Computed values

At the DD-r2SCANH with spin-orbit coupling level, Mg2Zr3O8 (magnesium zirconium oxide) (#12) shows a smallest vertical gap relative to the band gap Eg, both from DD-r2SCANH of 0.15 eV.
According to DD-r2SCANH with spin-orbit coupling, CsZn4P3 (cesium zinc phosphide) (#123) has a smallest vertical gap relative to the band gap Eg, both from DD-r2SCANH of 0.00 eV.
According to DD-r2SCANH with spin-orbit coupling, aluminum arsenide has a smallest vertical gap relative to the band gap Eg, both from DD-r2SCANH of 0.86 eV.
At the DD-r2SCANH with spin-orbit coupling level, BZBP (#31) shows a smallest vertical gap relative to the band gap Eg, both from DD-r2SCANH of 0.04 eV.
At the DD-r2SCANH level, magnesium heptaboride (#74) shows a smallest vertical gap relative to the band gap Eg, both from DD-r2SCANH of 0.32 eV.
According to DD-r2SCANH with spin-orbit coupling, Na2AgAlP2 (sodium silver aluminum phosphide) (#72) has a smallest vertical gap relative to the band gap Eg, both from DD-r2SCANH of 0.00 eV.
According to DD-r2SCANH with spin-orbit coupling, MgLa2O2Se2 (#137) has a smallest vertical gap relative to the band gap Eg, both from DD-r2SCANH of 0.00 eV.
According to DD-r2SCANH with spin-orbit coupling, KGaTe2 (potassium gallium telluride) (#122) has a smallest vertical gap relative to the band gap Eg, both from DD-r2SCANH of 0.00 eV.
According to DD-r2SCANH with spin-orbit coupling, chalcopyrite lithium gallium telluride (#122) has a smallest vertical gap relative to the band gap Eg, both from DD-r2SCANH of 0.19 eV.
At the DD-r2SCANH with spin-orbit coupling level, stannite Cu2CdSiTe4 (I-42m) shows a smallest vertical gap relative to the band gap Eg, both from DD-r2SCANH of 0.00 eV.
At the DD-r2SCANH with spin-orbit coupling level, K3GaS3 (potassium gallium sulfide) (#14) shows a smallest vertical gap relative to the band gap Eg, both from DD-r2SCANH of 0.10 eV.
At the DD-r2SCANH with spin-orbit coupling level, Ra5Ta4O15 (radium tantalum oxide) (#164) shows a smallest vertical gap relative to the band gap Eg, both from DD-r2SCANH of 0.02 eV.
At the DD-r2SCANH with spin-orbit coupling level, cadmium hafnate (#148) shows a smallest vertical gap relative to the band gap Eg, both from DD-r2SCANH of 0.14 eV.
According to DD-r2SCANH with spin-orbit coupling, Zn3BeS4 (R3m) has a smallest vertical gap relative to the band gap Eg, both from DD-r2SCANH of 0.00 eV.
According to DD-r2SCANH with spin-orbit coupling, α-strontium metasilicate has a smallest vertical gap relative to the band gap Eg, both from DD-r2SCANH of 0.06 eV.
According to DD-r2SCANH with spin-orbit coupling, wurtzite-stannite MgCu2SiSe4 has a smallest vertical gap relative to the band gap Eg, both from DD-r2SCANH of 0.00 eV.
At the DD-r2SCANH with spin-orbit coupling level, AcSnSe3 (P21/c) shows a smallest vertical gap relative to the band gap Eg, both from DD-r2SCANH of 0.26 eV.
At the DD-r2SCANH with spin-orbit coupling level, Sr2YTaO6 (P21/c) shows a smallest vertical gap relative to the band gap Eg, both from DD-r2SCANH of 0.04 eV.
At the DD-r2SCANH with spin-orbit coupling level, ordered Hg0.25Cd0.75S (#121) shows a smallest vertical gap relative to the band gap Eg, both from DD-r2SCANH of 0.00 eV.
At the DD-r2SCANH with spin-orbit coupling level, BeSnP2 (beryllium tin phosphide) (#122) shows a smallest vertical gap relative to the band gap Eg, both from DD-r2SCANH of 0.17 eV.
At the DD-r2SCANH with spin-orbit coupling level, ZrSiO4 (I41/amd) shows a smallest vertical gap relative to the band gap Eg, both from DD-r2SCANH of 0.29 eV.
At the DD-r2SCANH with spin-orbit coupling level, calcium tin oxide (#62) shows a smallest vertical gap relative to the band gap Eg, both from DD-r2SCANH of 0.09 eV.
At the DD-r2SCANH with spin-orbit coupling level, Be2GeSiP4 (#82) shows a smallest vertical gap relative to the band gap Eg, both from DD-r2SCANH of 0.43 eV.
According to DD-r2SCANH with spin-orbit coupling, PbAg2GeS4 (#40) has a smallest vertical gap relative to the band gap Eg, both from DD-r2SCANH of 0.07 eV.
At the DD-r2SCANH with spin-orbit coupling level, AlZnAsS (#160) shows a smallest vertical gap relative to the band gap Eg, both from DD-r2SCANH of 0.00 eV.
At the DD-r2SCANH with spin-orbit coupling level, ScIn3S6 (I41/amd) shows a smallest vertical gap relative to the band gap Eg, both from DD-r2SCANH of 0.08 eV.
At the DD-r2SCANH with spin-orbit coupling level, GeC6As2H18Cl4 (#14) shows a smallest vertical gap relative to the band gap Eg, both from DD-r2SCANH of 0.08 eV.
At the DD-r2SCANH with spin-orbit coupling level, Bi6TeO12 (R-3) shows a smallest vertical gap relative to the band gap Eg, both from DD-r2SCANH of 0.26 eV.
At the DD-r2SCANH with spin-orbit coupling level, BaSb2O4 (#12) shows a smallest vertical gap relative to the band gap Eg, both from DD-r2SCANH of 0.18 eV.
At the DD-r2SCANH with spin-orbit coupling level, AgCd2InS4 (silver cadmium indium sulfide) (#31) shows a smallest vertical gap relative to the band gap Eg, both from DD-r2SCANH of 0.00 eV.
At the DD-r2SCANH with spin-orbit coupling level, NaSbP2O8 (#148) shows a smallest vertical gap relative to the band gap Eg, both from DD-r2SCANH of 0.35 eV.
At the DD-r2SCANH with spin-orbit coupling level, strontium zirconium selenide (#62) shows a smallest vertical gap relative to the band gap Eg, both from DD-r2SCANH of 0.00 eV.